First-principles data

- slab model of the tetragonal HfO2 (112) surface (P42/nmc, free-standing, 8 cation layers), indices for (a, b, c) = (3.6, 3.6, 5.2) Å, 3 HCl(ads) per 36 Å² on each side: r²SCAN+rVV10 (remark: not checked against measurements; it may have no barrier to the lower form; sensitive to the arrangement of H; only metastable) mean bond length of Cl bound to 1 cation (at the face with the lower vacuum level) 2.50 Å, mean Bader charge of Cl bound to 1 cation (at the face with the lower vacuum level) -0.66 e, mean d(M–Cl_2c) on the lower-E_vac face 2.63 Å, average QTAIM atomic charge of Cl coordinated to 2 cations at the surface with the lower vacuum level -0.69 e, mean d(M–O_3c) on the lower-E_vac face 2.08 Å, average QTAIM atomic charge of O coordinated to 3 cations at the surface with the lower vacuum level -1.29 e